At the DFT-LDA level, LiTiRhSn (F-43m) shows a formation energy of -0.73 eV atom⁻¹.

According to r²SCAN, ScNiO3 (Pnma) (spins ferromagnetic) has a formation energy of -2.47 eV atom⁻¹.

At the PET-OMat-S (machine-learned potential) level, trigonal MgZn5Se2Te4 (P3m1) shows a formation energy of -0.59 eV atom⁻¹.

At the r²SCAN level, orthorhombic NiNb2O6 (Cmmm) (remark: not the ground state) shows a formation energy of -2.54 eV atom⁻¹.